Crystal	Symmetry	Theory	Result	experiment
orthorhombic PbO	-	r²SCAN	theoretical density 9.03 g/cm^3; E_compound − E_competing phases 10 meV/atom; energy of cohesion 4.04 eV/atom	density = 9.6 g/cm³ (β, orthorhombic (massicot)), cohesive energy = 3.4134 eV per atom (yellow, 0 K)
Ta9 W1	#83	r²SCAN	theoretical density 16.91 g/cm^3; E_compound − E_competing phases 9 meV/atom; energy of cohesion 7.98 eV/atom; Fermi-level density of states 1.10 per eV per atom	-
OsTe2	Pa-3	r²SCAN	theoretical density 11.07 g/cm^3; E_compound − E_competing phases 15 meV/atom; energy of cohesion 4.35 eV/atom	-
PtO2	Fd-3m	r²SCAN	theoretical density 9.02 g/cm^3; energy of cohesion 4.34 eV/atom	PtO2 (phase not stated): density = 10200 kg/m³ (298 K)
Br2 Cl1 Sc1	#12	r2SCAN+D4	theoretical density 3.46 g/cm^3; E_compound − E_competing phases 35 meV/atom	-
triclinic WO₃	-	r²SCAN	theoretical density 7.19 g/cm^3; E_compound − E_competing phases -49 meV/atom; energy of cohesion 6.44 eV/atom	density = 7.16 g/cm³ (triclinic), cohesive energy = 6.3084 eV per atom (triclinic, 0 K)
Ca2 Lu1 S3	#164	r²SCAN	theoretical density 4.52 g/cm^3; E_compound − E_competing phases 8 meV/atom; energy of cohesion 5.22 eV/atom; Fermi-level density of states 0.20 per eV per atom	-
Ca9Pd	Pnma	r²SCAN	theoretical density 1.99 g/cm^3; E_compound − E_competing phases 1 meV/atom; energy of cohesion 2.45 eV/atom; Fermi-level density of states 0.79 per eV per atom	-
ZnB2S4	I-4	r²SCAN	theoretical density 3.25 g/cm^3; E_compound − E_competing phases 40 meV/atom; energy of cohesion 4.27 eV/atom	-
In1 S1	#157	r²SCAN	theoretical density 4.72 g/cm^3; E_compound − E_competing phases 111 meV/atom; energy of cohesion 3.27 eV/atom	In1 S1 (orthorhombic, Pnnm): density = 5.2 g/cm³ (298 K)
Ti2Tc2C3	C2/m	r²SCAN	theoretical density 6.93 g/cm^3; E_compound − E_competing phases 67 meV/atom; energy of cohesion 6.92 eV/atom; Fermi-level density of states 0.39 per eV per atom	-
As1 Nb6 Sn1	#210	r2SCAN+rVV10	theoretical density 8.84 g/cm^3; E_compound − E_competing phases 36 meV/atom; energy of cohesion 6.21 eV/atom; Fermi-level density of states 0.85 per eV per atom	-
Cl3 F5 Te1 Ti1	#8	r2SCAN+D3	theoretical density 3.46 g/cm^3; E_compound − E_competing phases 33 meV/atom	-
B4 K6 Nb3 O24 Ta3	#6	r²SCAN	theoretical density 4.68 g/cm^3; E_compound − E_competing phases 0 meV/atom; energy of cohesion 6.34 eV/atom	-
Ni3 Sc2 V11	#123	r²SCAN	theoretical density 6.20 g/cm^3; energy of cohesion 4.72 eV/atom; Fermi-level density of states 1.092 per eV per atom	-
Mn7CoBi4Sb4	P-1	r²SCAN	theoretical density 8.16 g/cm^3; energy of cohesion 3.01 eV/atom; Fermi-level density of states 0.349 per eV per atom	-
K2 Mo2 O12 Re1 W1	#166	r²SCAN	theoretical density 6.07 g/cm^3; E_compound − E_competing phases 28 meV/atom; energy of cohesion 5.60 eV/atom; Fermi-level density of states 0.13 per eV per atom	-
Ni6 O8 Sb1	#225	r²SCAN	theoretical density 6.52 g/cm^3; E_compound − E_competing phases 139 meV/atom; energy of cohesion 4.65 eV/atom; Fermi-level density of states 0.53 per eV per atom	-
Ag2 Ge1 Te4 Zn1	#7	r2SCAN+rVV10	theoretical density 5.99 g/cm^3; E_compound − E_competing phases 2 meV/atom; energy of cohesion 2.94 eV/atom	-
F1 La1 O2 V1	#62	r2SCAN+U	theoretical density 6.03 g/cm^3; E_compound − E_competing phases 139 meV/atom	-
Ac1 Bi2	#63	r2SCAN+rVV10	theoretical density 10.37 g/cm^3; E_compound − E_competing phases 19 meV/atom; energy of cohesion 3.82 eV/atom; Fermi-level density of states 0.45 per eV per atom	-
Ag6 Cd3 S3 Sb4 Se9	#146	r²SCAN	theoretical density 5.44 g/cm^3; E_compound − E_competing phases 27 meV/atom; energy of cohesion 2.82 eV/atom	-
Cu1 Si2	#225	r²SCAN	theoretical density 4.50 g/cm^3; E_compound − E_competing phases 287 meV/atom; energy of cohesion 4.16 eV/atom; Fermi-level density of states 0.31 per eV per atom	-
Al1 Ca1 O5 Ta1	#15	r²SCAN	theoretical density 5.41 g/cm^3; energy of cohesion 6.80 eV/atom	-